Relaxed structures from a DFT study of a Si vacancy near the interface of HfO2/SiO2 on Si(110)

They can include metastable forms and reference structures, such as a clean host or a free molecule. Learned potentials proposed many of the starting structures, and made any amorphous part.

A periodic cell (H4Hf34O130Si121), relaxed in r2SCAN:
289
Lattice="10.8885 0 0 0 11.549 0 -0.6497 0.8591 35.8661" pbc="T T T"
Si 2.373 5.753 0.207
Si 8.005 5.89 0.294
Si 6.677 7.852 0.292
Si 2.534 9.765 0.277
Si 7.866 9.924 0.335
Si 6.74 3.853 0.379
Si 1.16 7.813 0.353
Si 6.458 0.266 0.525
Si 2.559 2.024 0.474
Si 1.207 0.108 0.613
Si 8.07 1.932 0.559
Si 1.08 3.831 0.553
Si 3.891 5.829 2.126
Si 5.273 7.773 2.221
Si 5.319 3.932 2.302
Si 9.313 5.847 2.299
Si 10.697 7.79 2.316
Si 3.856 9.669 2.263
Si 9.298 9.727 2.272
Si 5.145 0.079 2.412
Si 3.883 2.047 2.409
Si 9.404 1.963 2.461
Si 10.67 3.918 2.474
Si 10.741 11.588 2.517
Si 2.55 5.83 4.161
Si 7.974 5.842 4.241
Si 6.583 7.743 4.199
Si 2.532 9.646 4.248
Si 7.96 9.663 4.216
Si 2.507 2.005 4.329
Si 7.95 1.967 4.301
Si 6.62 3.918 4.261
Si 1.154 7.741 4.25
Si 6.598 11.587 4.262
Si 1.163 3.932 4.354
Si 1.205 11.584 4.396
Si 3.87 5.8 6.146
Si 5.232 7.717 6.135
Si 3.876 1.964 6.244
Si 9.325 1.957 6.232
Si 5.243 3.882 6.172
Si 9.312 5.818 6.187
Si 10.697 7.723 6.189
Si 3.892 9.649 6.185
Si 9.319 9.643 6.156
Si 5.236 11.586 6.175
Si 10.68 3.895 6.282
Si 10.687 11.576 6.28
Si 7.907 9.614 8.044
Si 6.583 3.857 8.106
Si 2.527 5.769 8.126
Si 7.936 5.786 8.099
Si 1.187 7.715 8.106
Si 6.537 7.695 8.081
Si 2.522 9.648 8.127
Si 6.568 11.557 8.104
Si 2.583 1.944 8.237
Si 7.947 1.932 8.151
Si 1.181 3.837 8.203
Si 1.192 11.585 8.185
Si 9.301 9.618 9.918
Si 5.197 3.747 10.006
Si 9.395 5.774 9.954
Si 5.114 7.705 9.984
Si 10.702 7.708 10.008
Si 5.145 11.626 9.976
Si 9.376 1.909 10.055
Si 3.853 5.699 10.106
Si 3.799 9.68 10.118
Si 10.675 11.504 10.072
Si -0.176 3.838 10.157
Si 3.71 1.922 10.328
Si 6.641 7.703 11.728
Si 6.768 3.855 11.783
Si 8.012 5.824 11.804
Si 7.94 9.66 11.815
Si 6.548 11.565 11.834
Si 1.183 7.564 11.935
Si 7.996 1.843 11.959
Si 2.509 5.648 12.107
Si 2.365 9.593 12.082
Si 0.905 3.792 12.298
Si 0.58 11.184 12.261
Si 1.563 1.652 13.122
Si 5.302 3.945 13.506
Si 9.551 9.729 13.521
Si 5.039 11.799 13.582
Si 3.734 2.176 13.716
Si 5.444 7.903 13.672
Si -0.196 7.72 13.789
Si 4.029 9.71 13.759
Si 4.101 5.894 13.877
Si 9.057 6.036 13.874
Si 8.842 2.233 14.121
Si 10.32 4.119 14.186
O 0.975 1.389 14.724
H 5.808 0.453 14.813
O 6.52 8.423 14.817
H 8.051 6.233 14.953
O 8.819 9.703 15.039
O 5.741 3.817 15.147
O 3.45 2.654 15.332
O 0.598 7.856 15.261
O 8.176 1.521 15.407
O 3.64 5.366 15.402
O 3.906 9.398 15.4
O 0.28 4.306 15.598
O 0.56 10.462 15.556
Si 7.405 9.343 15.804
Si 4.282 3.93 15.936
Si 1.276 11.892 15.905
O 6.854 10.833 16.171
Si 0.704 9.045 16.346
O 2.824 11.546 16.272
Si 7.568 0.642 16.68
Si 3.347 10.074 16.74
Si 0.021 4.537 17.165
O 7.376 8.549 17.209
O 2.1 9.112 17.165
O 0.631 0.83 17.285
O 9.618 5.493 17.411
O 6.466 1.474 17.54
O 4.29 3.905 17.533
O 10.488 8.871 17.52
O 8.798 11.822 17.654
O 10.551 3.143 17.893
O 1.299 5.213 17.901
O 4.345 10.143 18.016
Si 0.545 1.92 18.439
O 7.158 6.011 18.527
Si 8.741 5.875 18.695
Hf 6.908 8.042 19.048
Si 10.476 8.322 19.034
Si 6.488 1.898 19.118
O 1.975 2.378 19.056
O 9.081 7.457 19.115
O 7.291 3.266 19.291
Hf 3.643 3.824 19.385
Si 1.366 5.819 19.437
O 0.779 7.332 19.439
Hf 9.142 11.281 19.512
O 4.833 8.087 19.56
Si 4.212 9.644 19.574
O -0.116 1.166 19.745
O 4.997 2.14 19.793
O 2.935 5.788 19.798
O 7.724 9.742 19.77
O 7.277 0.735 19.983
O 10.381 9.598 20.027
O 8.992 5.08 20.076
O 2.735 9.909 20.142
O 0.584 4.819 20.411
O 5.045 4.867 20.495
O 5.236 10.317 20.629
Hf 7.02 4.634 20.7
O 6.726 6.82 20.927
Hf 1.656 1.523 21.122
O 3.015 3.054 21.181
Hf 4.513 6.747 21.345
O 9.031 11.383 21.544
Hf 6.917 10.836 21.552
O 3.222 0.554 21.835
Hf 10.125 4.897 21.92
Hf 4.63 2.18 22
O 6.427 3.14 22.036
O 3.104 8.044 21.982
O 0.753 11.265 22.013
O 9.614 7.416 22.064
Hf 10.021 9.482 22.214
Hf 2.519 10.068 22.152
O 8.069 5.122 22.518
O 7.846 9.24 22.469
O 5.716 12.074 22.625
O 9.517 3.039 22.653
O 3.481 5.672 22.776
Hf 7.743 7.197 22.77
O 1.057 2.225 22.859
O 0.617 5.603 23.036
O 0.968 8.84 22.952
O 5.643 7.505 23.057
Hf 10.157 0.975 23.233
Hf 1.848 7.058 23.464
O 3.789 2.963 23.739
Hf 7.641 3.04 23.719
O 3.853 10.076 23.75
O 8.295 1.139 23.9
O 9.766 10.551 23.866
O 6.018 4.771 24.424
Hf 4.052 4.899 24.52
Hf 4.946 8.556 24.623
O 6.377 10.177 24.605
Hf 5.053 11.742 24.586
O 8.362 6.859 24.736
O 6.081 1.966 24.776
Hf 1.954 2.337 24.767
O 3.389 7.201 24.83
O 0.227 1.174 25.017
O 3.204 0.814 25.268
O 2.115 4.322 25.282
O 0.728 6.862 25.376
Hf 8.342 10.556 25.449
O 8.005 3.61 25.634
Hf 7.189 5.523 26
O 5.895 7.144 25.997
O 9.854 9.307 26.031
Hf 9.846 7.41 26.119
O 8.898 12.066 26.504
O 3.917 5.467 26.646
O 4.565 9.301 26.608
O 5.382 11.852 26.643
Hf 6.502 2.406 26.724
Hf 1.773 5.707 26.819
O 1.642 2.068 26.895
O 7.432 9.774 27.068
Hf -0.062 12.082 27.055
O 4.446 2.593 27.192
O 8.624 6.188 27.314
Hf 3.31 0.821 27.42
O 6.253 4.344 27.37
O 1.77 10.871 27.394
Hf 4.487 7.388 27.462
O 0.173 4.681 27.576
O 2.481 7.59 27.61
Hf 5.804 10.229 27.936
O -0.085 7.428 27.985
Hf 1.138 9.068 28.271
Hf 4.437 4.212 28.416
O -0.39 1.766 28.492
O 6.857 1.775 28.536
O 2.495 4.571 28.476
O -0.489 10.461 28.497
Hf 1.071 3.061 28.714
Hf 9.79 5.687 28.972
O 4.92 6.095 29.027
O 5.385 8.538 28.956
O 4.349 11.463 29.014
O 2.657 1.831 29.275
O 8.029 11.34 29.585
O 8.272 4.636 29.729
Si 9.479 10.648 29.828
Si 7.328 1.211 29.959
O 0.21 4.348 30.139
O 1.719 8.958 30.091
O 4.691 3.307 30.31
O 9.101 9.199 30.342
Hf 4.122 1.148 30.613
O 9.761 6.78 30.622
O 8.373 2.207 30.662
Hf 5.35 7.219 30.655
O 6.054 0.94 30.91
O -0.513 11.466 30.889
Si 8.182 3.764 31.082
O 7.219 7.488 31.075
Si 8.772 7.897 31.215
O 3.976 8.398 31.381
Si 2.38 8.475 31.508
O 0.399 2.299 31.63
Si 0.057 3.889 31.707
Si 5.188 4.04 31.723
O 4.809 5.587 31.72
O 6.79 3.914 31.881
O 1.794 7.024 31.929
Si -0.239 0.883 32.139
O 9.399 4.114 32.119
O 3.304 11.755 32.138
O 1.128 4.623 32.664
O 1.972 9.5 32.676
O 4.426 3.06 32.807
O 9.007 8.302 32.764
O 9.275 1.081 32.962
O 0.865 11.79 33.112
Si 1.291 6.16 33.191
Si 2.277 11.013 33.154
O -0.189 6.565 33.671
Si 9.565 7.615 34.097
Si 4.342 2.974 34.444
Si 8.93 1.049 34.532
O 2.266 6.349 34.494
O 2.728 10.898 34.722
O 2.799 2.964 34.934
O 8.396 6.813 34.879
O 8.114 11.229 34.873
O 5.027 1.6 34.985
O 8.129 2.397 34.965
O 5.101 4.318 34.964
H 5.114 8.668 34.973
O 10.235 8.755 35.033
O -0.56 1.082 35.301
H -0.526 4.527 35.286

A periodic cell (H4Hf34O130Si121), relaxed in r2SCAN:
289
Lattice="10.8885 0 0 0 11.549 0 -0.6497 0.8591 35.8661" pbc="T T T"
Si 2.414 5.849 0.2
Si 8.036 5.999 0.328
Si 1.189 7.907 0.344
Si 6.732 7.98 0.322
Si 2.563 9.861 0.283
Si 6.777 3.96 0.402
Si 7.926 10.044 0.39
Si 2.604 2.132 0.512
Si 1.256 0.218 0.648
Si 6.516 0.383 0.567
Si 8.127 2.051 0.578
Si 1.122 3.937 0.58
Si 3.945 5.962 2.125
Si 5.321 7.912 2.243
Si 5.369 4.061 2.328
Si 9.355 5.98 2.324
Si 10.747 7.917 2.326
Si 3.898 9.804 2.271
Si 9.357 9.862 2.328
Si 5.198 0.206 2.446
Si 3.94 2.174 2.429
Si 9.461 2.095 2.484
Si 10.719 4.056 2.498
Si 10.801 0.172 2.578
Si 2.623 5.987 4.169
Si 6.636 7.903 4.223
Si 6.654 0.184 4.294
Si 8.012 2.109 4.327
Si 2.562 2.15 4.335
Si 6.678 4.062 4.286
Si 8.019 5.995 4.261
Si 1.214 7.894 4.258
Si 2.587 9.803 4.263
Si 8.022 9.818 4.276
Si 1.232 4.088 4.363
Si 1.259 0.185 4.481
Si 5.305 0.197 6.213
Si 3.942 2.123 6.227
Si 5.314 4.044 6.205
Si 3.951 5.98 6.158
Si 9.38 5.989 6.183
Si 5.309 7.911 6.169
Si 10.754 7.901 6.194
Si 3.941 9.825 6.202
Si 9.387 9.826 6.222
Si 9.396 2.112 6.256
Si 10.735 4.061 6.271
Si 10.764 0.19 6.419
Si 6.67 0.198 8.129
Si 2.573 2.107 8.147
Si 6.69 4.03 8.124
Si 2.562 5.963 8.095
Si 8.01 5.98 8.088
Si 1.228 7.914 8.112
Si 6.668 7.918 8.089
Si 2.567 9.847 8.14
Si 8.074 2.094 8.203
Si 1.214 4.034 8.192
Si 8.06 9.842 8.173
Si 1.199 0.203 8.441
Si 9.424 6.004 9.948
Si 5.3 4.029 10.015
Si 3.903 5.925 10.038
Si -0.151 7.945 10.012
Si 5.242 7.858 9.961
Si 5.276 11.75 10.021
Si 3.904 2.134 10.065
Si -0.165 4.066 10.125
Si 3.927 9.821 10.062
Si 9.437 9.921 10.131
Si 9.458 2.083 10.158
Si 0.016 11.782 10.687
Si 2.274 1.996 11.766
Si 6.801 4.051 11.813
Si 8.086 5.979 11.826
Si 6.688 7.846 11.765
Si 1.242 7.864 11.893
Si 6.635 11.755 11.921
Si 8.02 2.086 11.997
Si 2.554 5.903 12.004
Si 2.577 9.784 11.991
Si 7.977 9.786 11.97
Si 1.055 4.001 12.137
Si 10.633 11.687 13.287
Si 3.709 2.305 13.518
Si 5.306 4.045 13.513
Si 5.107 0.444 13.669
Si 5.405 7.928 13.666
Si 9.29 5.945 13.812
Si 4.028 5.984 13.823
Si -0.089 7.742 13.78
Si 9.468 9.651 13.794
Si 4.113 9.888 13.763
Si 9.181 1.877 14.035
Si 10.467 3.936 14.125
O 1.121 0.367 14.269
H 5.751 0.802 14.939
H 8.324 6.149 14.929
O 6.421 8.289 14.898
O 3.165 2.76 15.054
O 5.548 3.868 15.176
O 0.807 7.758 15.193
O 3.455 5.441 15.3
O 8.785 9.348 15.284
O 8.26 1.425 15.353
O 3.93 9.469 15.363
O 0.263 4.19 15.632
Si 4.017 3.966 15.808
Si 7.289 9.213 15.896
Si 1.237 11.604 15.859
O 6.821 10.765 16.047
O 0.424 10.219 16.067
Si 0.841 8.716 16.486
O 2.727 11.394 16.471
Si 7.607 0.55 16.575
O 0.579 1.177 16.79
Si 3.395 9.948 16.797
Si -0.113 4.456 17.17
O 2.293 8.818 17.195
O 9.427 5.349 17.348
O 7.159 8.486 17.318
O 3.978 3.841 17.395
O 6.534 1.397 17.478
O -0.186 8.23 17.61
O 8.78 11.606 17.585
O 1.084 5.228 17.949
O 10.455 3.102 17.99
O 4.412 10.041 18.053
Si 0.528 1.839 18.254
O 7.048 5.873 18.597
Si 8.638 5.74 18.682
O 1.953 2.243 18.938
Si 6.499 1.796 19.059
O 8.975 7.317 19.131
Hf 6.836 7.923 19.148
Si 10.447 8.045 19.174
O 7.287 3.165 19.298
Hf 3.623 3.696 19.318
O -0.062 0.9 19.482
Si 1.257 5.575 19.545
Hf 9.105 11.129 19.454
O 4.756 7.953 19.599
Si 4.188 9.528 19.599
O 4.99 2.048 19.707
O 2.843 5.598 19.803
O 7.69 9.615 19.837
O 7.251 0.613 19.925
O 0.609 7.037 19.856
O 10.344 9.447 19.974
O 8.976 4.974 20.069
O 2.696 9.808 20.109
O 0.57 4.425 20.44
O 5.002 4.761 20.465
Hf 6.977 4.538 20.697
O 5.201 10.175 20.679
Hf 1.592 1.422 21.012
O 6.668 6.708 20.974
O 2.961 2.935 21.091
Hf 4.455 6.634 21.359
O 9.016 11.306 21.498
Hf 6.891 10.764 21.556
O 3.16 12.018 21.753
Hf 4.568 2.097 21.944
Hf 10.084 4.673 21.895
O 6.373 3.05 22.03
O 3.058 7.955 21.98
O 0.699 11.185 21.956
O 9.528 7.422 22.055
Hf 2.466 9.984 22.119
Hf 9.968 9.421 22.198
O 8.055 5.022 22.508
O 7.771 9.198 22.535
O 9.437 2.878 22.646
O 5.647 12.008 22.6
O 1.004 2.137 22.777
O 3.398 5.572 22.76
Hf 7.71 7.118 22.783
O 0.921 8.772 22.928
O 0.512 5.543 22.978
O 5.582 7.407 23.063
Hf 10.121 0.876 23.203
Hf 1.769 6.976 23.435
O 3.745 2.885 23.682
Hf 7.568 2.92 23.722
O 3.778 10.013 23.728
O 8.227 0.992 23.881
O 9.755 10.482 23.858
O 5.973 4.688 24.42
Hf 4.007 4.83 24.502
Hf 4.874 8.488 24.596
O 6.285 10.122 24.605
Hf 4.97 11.678 24.553
Hf 1.893 2.284 24.705
O 8.323 6.76 24.733
O 6.039 1.882 24.777
O 3.323 7.112 24.808
O 0.179 1.135 24.983
O 3.126 0.772 25.232
O 2.073 4.267 25.238
O 0.67 6.807 25.351
Hf 8.273 10.543 25.4
O 7.954 3.528 25.621
Hf 7.147 5.452 25.993
O 5.853 7.083 25.977
O 9.733 9.246 26.004
Hf 9.79 7.359 26.111
O 8.864 12.036 26.477
O 3.887 5.405 26.627
O 4.496 9.232 26.578
O 5.265 11.805 26.616
Hf 6.449 2.344 26.724
Hf 1.746 5.665 26.778
O 1.587 2.045 26.862
Hf -0.113 12.064 27.039
O 7.362 9.819 27.055
O 4.404 2.56 27.18
O 8.575 6.142 27.311
Hf 3.246 0.797 27.391
O 6.226 4.279 27.382
Hf 4.446 7.332 27.442
O 1.731 10.835 27.361
O 0.138 4.672 27.556
O 2.432 7.536 27.592
Hf 5.713 10.197 27.897
O -0.148 7.432 27.984
Hf 1.111 9.043 28.264
Hf 4.396 4.174 28.414
O 6.823 1.661 28.512
O -0.437 1.754 28.475
O 2.458 4.548 28.453
O -0.499 10.464 28.491
Hf 1.029 3.044 28.689
O 5.336 8.499 28.922
Hf 9.765 5.679 28.969
O 4.895 6.056 29.014
O 4.287 11.433 28.997
O 2.624 1.828 29.245
O 8.035 11.296 29.648
O 8.254 4.613 29.712
Si 9.502 10.645 29.848
Si 7.307 1.162 29.959
O 0.197 4.348 30.122
O 1.728 8.968 30.076
O 4.661 3.291 30.323
O 9.206 9.176 30.353
Hf 4.095 1.134 30.578
O 8.339 2.185 30.642
O 9.731 6.739 30.644
Hf 5.347 7.218 30.626
O 6.02 0.912 30.898
O -0.498 11.488 30.899
O 7.213 7.542 31.037
Si 8.171 3.743 31.066
Si 8.777 7.897 31.216
O 3.984 8.401 31.369
Si 2.39 8.494 31.497
O 0.425 2.317 31.627
Si 0.055 3.904 31.695
Si 5.182 4.045 31.721
O 4.817 5.594 31.701
O 6.783 3.906 31.869
O 1.79 7.048 31.918
Si -0.225 0.909 32.146
O 9.391 4.092 32.1
O 3.289 11.785 32.127
O 1.109 4.658 32.659
O 1.995 9.521 32.671
O 4.436 3.118 32.848
O 8.988 8.316 32.768
O 9.306 1.147 32.986
O 0.862 11.801 33.129
Si 1.29 6.194 33.187
Si 2.281 11.037 33.153
O -0.181 6.612 33.68
Si 9.586 7.675 34.104
Si 4.375 3.065 34.479
O 2.276 6.403 34.482
Si 8.983 1.157 34.562
O 2.748 10.951 34.718
O 8.431 6.89 34.92
O 8.184 11.336 34.934
O 5.063 1.697 35.035
O 8.171 2.504 34.978
O 2.831 3.065 34.968
O 5.137 4.412 34.993
O -0.614 8.83 35.012
H 5.176 8.818 34.999
O -0.509 1.226 35.335
H -0.479 4.619 35.312

A periodic cell (H4Hf34O130Si121, charge +1, net moment 1 μB), relaxed in r2SCAN:
289
Lattice="10.8885 0 0 0 11.549 0 -0.6497 0.8591 35.8661" pbc="T T T"
Si 2.393 5.847 0.192
Si 8.016 6 0.311
Si 1.172 7.907 0.338
Si 6.707 7.977 0.311
Si 2.546 9.859 0.275
Si 6.759 3.96 0.392
Si 7.898 10.041 0.379
Si 2.58 2.131 0.499
Si 1.237 0.213 0.643
Si 6.492 0.383 0.562
Si 8.105 2.048 0.567
Si 1.097 3.936 0.57
Si 3.922 5.959 2.118
Si 5.298 7.909 2.234
Si 5.347 4.06 2.319
Si 9.332 5.98 2.312
Si 10.724 7.916 2.318
Si 3.877 9.802 2.266
Si 9.334 9.861 2.318
Si 5.173 0.205 2.442
Si 3.917 2.174 2.418
Si 9.44 2.093 2.474
Si 10.694 4.055 2.489
Si 10.778 0.169 2.573
Si 2.599 5.985 4.16
Si 7.994 5.993 4.249
Si 1.189 7.891 4.249
Si 6.613 7.902 4.213
Si 6.63 0.183 4.289
Si 7.987 2.107 4.314
Si 2.536 2.15 4.322
Si 6.655 4.059 4.275
Si 2.562 9.799 4.254
Si 7.997 9.816 4.264
Si 1.206 4.089 4.353
Si 1.238 0.184 4.473
Si 3.926 5.978 6.147
Si 5.278 0.194 6.207
Si 3.918 2.122 6.211
Si 9.366 2.113 6.244
Si 5.288 4.043 6.192
Si 9.352 5.988 6.172
Si 5.284 7.908 6.159
Si 10.729 7.896 6.184
Si 3.915 9.823 6.191
Si 9.36 9.821 6.211
Si 10.709 4.059 6.261
Si 10.731 0.187 6.403
Si 6.636 0.197 8.129
Si 2.545 2.113 8.131
Si 6.663 4.03 8.107
Si 2.544 5.959 8.086
Si 7.979 5.979 8.077
Si 1.203 7.903 8.101
Si 6.637 7.918 8.078
Si 2.548 9.828 8.135
Si 8.041 2.093 8.188
Si 1.186 4.04 8.181
Si 8.028 9.841 8.156
Si 1.193 11.745 8.405
Si 9.387 5.996 9.938
Si 3.891 2.129 10.033
Si 5.284 4.029 10.006
Si 3.882 5.921 10.031
Si -0.172 7.921 10
Si 5.223 7.851 9.961
Si 5.253 11.739 10.034
Si 9.423 2.087 10.139
Si 10.694 4.066 10.109
Si 3.895 9.816 10.062
Si 9.398 9.881 10.114
Si -0.048 11.748 10.589
Si 2.343 2.193 11.807
Si 6.783 4.043 11.805
Si 8.066 5.973 11.829
Si 6.672 7.844 11.759
Si 1.199 7.817 11.896
Si 6.615 11.749 11.931
Si 8.002 2.08 11.989
Si 2.556 5.903 12.008
Si 2.575 9.679 12.009
Si 7.963 9.785 11.968
Si 0.994 4.069 12.146
Si -0.187 11.699 13.274
Si 5.314 4.055 13.529
Si 3.735 2.295 13.592
Si 5.092 0.416 13.687
Si 5.412 7.919 13.671
Si 9.241 5.944 13.835
Si 4.024 5.984 13.84
Si -0.109 7.715 13.802
Si 9.485 9.648 13.773
Si 4.087 9.868 13.785
Si 9.19 1.878 14.01
Si 10.44 3.95 14.148
O 1.16 0.401 14.268
H 8.264 6.152 14.941
O 6.442 8.324 14.87
H 5.73 0.744 14.966
O 3.194 2.762 15.109
O 5.568 3.887 15.185
O 0.795 7.739 15.202
O 8.291 1.381 15.317
O 3.462 5.443 15.314
O 8.796 9.391 15.259
O 3.937 9.424 15.372
O 0.264 4.195 15.629
Si 4.046 3.983 15.848
Si 7.307 9.225 15.901
Si 1.271 11.607 15.861
O 0.455 10.216 16.005
O 6.833 10.772 16.064
O 2.764 11.378 16.449
Si 0.838 8.719 16.485
Si 7.64 0.55 16.584
O 0.614 1.167 16.797
Si 3.407 9.927 16.809
Si -0.101 4.457 17.18
O 2.286 8.815 17.197
O 9.438 5.349 17.347
O 7.186 8.469 17.3
O 4.024 3.865 17.424
O 6.575 1.42 17.468
O -0.207 8.276 17.605
O 8.82 11.61 17.576
O 1.102 5.233 17.938
O 10.474 3.094 17.979
O 4.426 10.024 18.053
Si 0.554 1.839 18.264
O 7.06 5.88 18.588
Si 8.648 5.741 18.685
O 1.975 2.249 18.941
Si 6.52 1.808 19.061
O 8.989 7.318 19.131
Hf 6.85 7.924 19.152
Si 10.454 8.056 19.174
O 7.306 3.176 19.297
Hf 3.644 3.705 19.349
O -0.039 0.898 19.483
Si 1.276 5.584 19.538
Hf 9.122 11.132 19.461
O 4.774 7.953 19.604
Si 4.206 9.526 19.611
O 5.011 2.052 19.707
O 2.859 5.603 19.799
O 0.633 7.052 19.827
O 7.707 9.621 19.817
O 7.271 0.616 19.914
O 10.359 9.454 19.979
O 8.99 4.976 20.069
O 2.715 9.815 20.114
O 0.582 4.438 20.43
O 5.019 4.769 20.485
Hf 6.995 4.54 20.709
O 5.226 10.178 20.676
Hf 1.612 1.416 21.025
O 6.695 6.717 20.969
O 2.98 2.934 21.104
Hf 4.479 6.644 21.381
O 9.032 11.312 21.496
Hf 6.911 10.772 21.561
O 3.18 12.018 21.765
Hf 10.103 4.674 21.898
Hf 4.588 2.098 21.965
O 6.394 3.049 22.032
O 3.076 7.96 21.983
O 0.716 11.185 21.96
O 9.553 7.427 22.056
Hf 2.486 9.985 22.131
Hf 9.991 9.426 22.204
O 8.075 5.028 22.509
O 7.788 9.2 22.52
O 9.456 2.882 22.65
O 5.667 12.006 22.606
O 1.022 2.137 22.782
O 3.415 5.576 22.767
Hf 7.735 7.123 22.785
O 0.941 8.775 22.937
O 0.533 5.542 22.976
O 5.604 7.408 23.065
Hf 10.137 0.88 23.213
Hf 1.785 6.977 23.444
O 3.761 2.888 23.69
Hf 7.585 2.922 23.73
O 3.799 10.013 23.735
O 8.243 0.998 23.883
O 9.763 10.483 23.861
O 5.989 4.69 24.42
Hf 4.023 4.835 24.513
Hf 4.897 8.488 24.606
O 6.309 10.12 24.609
Hf 4.991 11.676 24.566
Hf 1.91 2.284 24.716
O 8.338 6.771 24.734
O 6.053 1.884 24.778
O 3.343 7.114 24.811
O 0.193 1.135 24.989
O 3.145 0.771 25.238
O 2.087 4.268 25.245
O 0.685 6.808 25.352
Hf 8.291 10.539 25.415
O 7.969 3.53 25.626
Hf 7.162 5.455 25.996
O 5.866 7.083 25.982
O 9.763 9.254 26.014
Hf 9.806 7.364 26.116
O 8.874 12.039 26.485
O 3.897 5.409 26.632
O 4.516 9.235 26.583
O 5.291 11.806 26.625
Hf 6.462 2.347 26.728
Hf 1.756 5.666 26.787
O 1.6 2.044 26.867
Hf -0.1 12.063 27.046
O 7.38 9.805 27.063
O 4.414 2.561 27.178
O 8.59 6.145 27.312
Hf 3.261 0.796 27.396
O 6.236 4.284 27.38
Hf 4.458 7.334 27.449
O 1.742 10.837 27.367
O 0.148 4.669 27.561
O 2.445 7.54 27.596
Hf 5.734 10.196 27.908
O -0.13 7.426 27.985
Hf 1.121 9.044 28.266
Hf 4.407 4.174 28.414
O -0.422 1.75 28.484
O 6.825 1.681 28.524
O 2.469 4.549 28.458
O -0.491 10.463 28.497
Hf 1.041 3.044 28.691
O 5.344 8.501 28.933
Hf 9.773 5.676 28.97
O 4.904 6.055 29.02
O 4.301 11.432 29.001
O 2.635 1.826 29.248
O 8.036 11.305 29.639
O 8.26 4.616 29.718
Si 9.499 10.643 29.845
Si 7.311 1.169 29.965
O 0.203 4.342 30.128
O 1.731 8.971 30.081
O 4.668 3.289 30.323
O 9.183 9.175 30.342
Hf 4.102 1.132 30.581
O 9.741 6.742 30.644
Hf 5.347 7.216 30.632
O 8.345 2.188 30.652
O 6.027 0.913 30.908
O -0.503 11.476 30.908
O 7.215 7.524 31.049
Si 8.172 3.746 31.071
Si 8.776 7.893 31.209
O 3.984 8.399 31.379
Si 2.39 8.495 31.5
O 0.422 2.312 31.64
Si 0.053 3.899 31.699
Si 5.183 4.046 31.718
O 4.811 5.592 31.708
O 6.784 3.909 31.876
O 1.784 7.051 31.923
Si -0.23 0.903 32.148
O 9.391 4.095 32.108
O 3.284 11.789 32.133
O 1.104 4.657 32.668
O 1.992 9.52 32.678
O 4.43 3.115 32.844
O 8.993 8.32 32.76
O 9.297 1.14 32.987
O 0.853 11.798 33.142
Si 1.285 6.193 33.186
Si 2.275 11.038 33.151
O -0.181 6.614 33.698
Si 9.576 7.676 34.097
Si 4.354 3.064 34.47
O 2.27 6.399 34.487
Si 8.959 1.15 34.554
O 2.741 10.951 34.723
O 8.416 6.894 34.913
O 8.153 11.332 34.926
O 5.036 1.697 35.039
O 8.147 2.498 34.973
O 2.81 3.065 34.961
O 5.111 4.411 34.995
H 5.144 8.816 34.994
O 10.25 8.833 35.018
H -0.511 4.615 35.31
O -0.546 1.213 35.352
